DFT results

Within BEEF-vdW, Hf2CN4 (P-3m1) is found to have a lowest ω_opt(Γ) (< 0 if imaginary) of 112.4 cm^-1. CaRuNiGa2 (I-4m2) was studied in DFT (r2SCAN), where its ρph(300 K) in the ab plane equals 31.58 μΩ cm, its phonon-limited resistivity along the c axis at 300 K equals 212.5 μΩ cm, its total EPC strength λ equals 0.260 and its average distance an electron travels between collisions at 300 K equals 7.456 nm. monoclinic Al2Cu3O6Y (C2/m, no. 12) was studied in DFT (PBEsol), where its Hill-averaged shear modulus GH equals 61.72 GPa, its aggregate Young's modulus Y (VRH) equals 163.7 GPa, its maximum zone-centre vibrational frequency of the computational cell equals 733.5 cm^-1, its Poisson's ratio (Hill) equals 0.326, its polycrystalline longitudinal elastic wave velocity vl equals 6.782 km/s and its transverse sound velocity vt of the polycrystalline aggregate equals 3.449 km/s. Ti3PtB4 (Pmmm) was studied in optPBE-vdW, where its volume equals 10.5 Å³/atom.